According to r2SCAN+rVV10, a (0 0 1)-oriented tetragonal Bi2TbO4Cl surface [P4/mmm] (remark: 4f levels left out) has a semilocal EA of 5.21 eV and a semilocal IP of 7.00 eV.